Computed values

We ran DFT (r2SCAN) on orthorhombic Sn4CuIrLa2 (space group Amm2) and found that its states at the Fermi level per eV per atom of its element (La 5d) is 0.45, its states at the Fermi level per eV per atom of its element (La 4f) is 0.097, its states at the Fermi level per eV per atom of its element (Ir 5d) is 0.36, its states at the Fermi level per eV per atom of its element (Cu 3d) is 0.11, its states at the Fermi level per eV per atom of its element (Sn 5s) is 0.045 and its states at the Fermi level per eV per atom of its element (Sn 5p) is 0.26.